First-principles data

amorphous oxide of In and Zn in the atomic ratio 1:3, Zn atom (bonded to 5 O; 2.57 Å from the defect) at interstitial H (charge +1; as a hydroxyl; nearest metals Zn at 2.3 Å, Zn at 2.4 Å, Zn at 2.4 Å, Zn at 2.6 Å and Zn at 2.6 Å) by HSE06 on r2SCAN geometries (remark: such values missed their lab check; a learned potential made the glass) -> quadrupole coupling C_Q of ⁶⁷Zn -27.5 MHz
amorphous InGaZnO4 cooled from the melt at 270 K/ps, Zn atom (bonded to 4 O; 3.68 Å from the defect) at an O vacancy holding one H (charge -1; as H on metal; the missing O was bonded to 2 In and 2 Ga; nearest metals Ga at 2.1 Å, In at 2.4 Å, Ga at 2.4 Å, In at 2.8 Å and In at 3.2 Å) by HSE06 on r2SCAN geometries (remark: such values missed their lab check; a learned potential made the glass; it may ionize in a larger cell; metals trap two of the electrons, and in HSE06 such forms are almost never as stable as charge +1; includes a lasting rearrangement of the glass) -> quadrupole coupling C_Q of ⁶⁷Zn 16.6 MHz
amorphous In-Zn oxide (In:Zn = 1:1), Zn atom (bonded to 4 O; 3.78 Å from the defect) at interstitial H (charge -1; as a hydroxyl; nearest metals In at 2.7 Å, In at 2.7 Å, In at 2.9 Å, In at 3.1 Å and Zn at 3.1 Å) by LAK on r2SCAN geometries (remark: such values missed their lab check; a learned potential made the glass; it may ionize in a larger cell; metals trap two of the electrons, and in HSE06 such forms are almost never as stable as charge +1; includes a lasting rearrangement of the glass) -> quadrupole coupling C_Q of ⁶⁷Zn 9.5 MHz
amorphous mixed oxide of indium, gallium and zinc in the atomic proportions 5:1:6, Zn atom (bonded to 5 O at 1.96 to 2.19 Å), quenched sample no. 2, free of defects by LAK on r2SCAN geometries (remark: such values missed their lab check; a learned potential made the glass) -> quadrupole coupling C_Q of ⁶⁷Zn -19.0 MHz
amorphous In-Ga-Zn oxide (In:Ga:Zn = 1:1:2), Zn atom (bonded to 3 O; 3.95 Å from the defect) at an O vacancy (charge +2; the missing O was bonded to 2 Ga and 1 Zn; nearest metals Ga at 1.7 Å, Zn at 1.9 Å, Ga at 1.9 Å, Zn at 3.3 Å and In at 3.3 Å) by HSE06 on r2SCAN geometries (remark: such values missed their lab check; a learned potential made the glass; the structure isn't a minimum in HSE06; includes a lasting rearrangement of the glass) -> quadrupole coupling C_Q of ⁶⁷Zn 47.5 MHz
amorphous mixed oxide of indium, gallium and zinc in the atomic proportions 2:1:1, Zn atom (bonded to 4 O at 1.95 to 2.03 Å), quenched sample no. 4, free of defects by HSE06 on r2SCAN geometries (remark: such values missed their lab check; a learned potential made the glass) -> quadrupole coupling C_Q of ⁶⁷Zn -19.9 MHz
amorphous oxide of Ga and Zn in the atomic ratio 1:2, Zn atom (bonded to 4 O; 2.96 Å from the defect) at an O vacancy holding one H (charge -1; as H on metal; the missing O was bonded to 1 Ga and 3 Zn; nearest metals Zn at 1.5 Å, Zn at 1.6 Å, Zn at 1.8 Å, Zn at 2.0 Å and Zn at 3.3 Å) by LAK on r2SCAN geometries (remark: such values missed their lab check; a learned potential made the glass; metals trap two of the electrons, and in HSE06 such forms are almost never as stable as charge +1) -> quadrupole coupling C_Q of ⁶⁷Zn 20.8 MHz
amorphous In-Ga-Zn oxide (In:Ga:Zn = 1:1:4), Zn atom (bonded to 4 O at 1.86 to 2.10 Å), defect-free, quenched sample 1 by HSE06 on r2SCAN geometries (remark: such values missed their lab check; a learned potential made the glass; the sign means little, as η is near 1) -> quadrupole coupling C_Q of ⁶⁷Zn 21.3 MHz
amorphous mixed oxide of indium, gallium and zinc in the atomic proportions 1:3:6, Zn atom (bonded to 4 O; 2.97 Å from the defect) at interstitial H (charge -1; as a hydroxyl; nearest metals Zn at 2.4 Å, Zn at 2.5 Å, Zn at 2.6 Å, Ga at 2.6 Å and Zn at 3.0 Å) by HSE06 on r2SCAN geometries (remark: such values missed their lab check; a learned potential made the glass; metals trap two of the electrons, and in HSE06 such forms are almost never as stable as charge +1; includes a lasting rearrangement of the glass) -> quadrupole coupling C_Q of ⁶⁷Zn 22.5 MHz